La substituting for Ru in a Ru(0001)/a-Al2O3/Ru(0001) stack, in the electrode's outer plane at interface 1, at a site bonded to 1 O + 9 Ru, 10.5×10¹³ per cm²
functional: LAK
remark: one site in one model; not checked against measurements
formation energy at the electrode's Fermi level (against double hcp La and hcp Ru): -0.09 eV